Computed values

compound, space group, theory, remark, mixing enthalpy with respect to I4/mmm Co2ZrSi2 and I4/mmm Pd2ZrSi2 [meV per atom]
orthorhombic CoPdSi2Zr, F222, TPSS, doubtful: it includes the strain energy of another functional's geometry, 64.01